Simulation summary

Within MACE-MPA-0 (machine-learned potential), tetragonal Lu6Pb3O2 (#139) (remark: without LO-TO splitting) is found to have a highest optical phonon frequency at Γ of 281 cm^-1.
Within DFT (r2SCAN), rhombohedral GeC (#166) (remark: without LO-TO splitting) is found to have a highest optical phonon frequency at Γ of 930 cm^-1.
Within DFT (PBEsol), trigonal ordered ZnS0.5Se0.5 (#156) (P = 1 GPa) (remark: without LO-TO splitting) is found to have a highest optical phonon frequency at Γ of 310 cm^-1.
Within DFT (PBEsol), monoclinic TiAg2Al3 (#6) (remark: without LO-TO splitting) is found to have a highest optical phonon frequency at Γ of 362 cm^-1.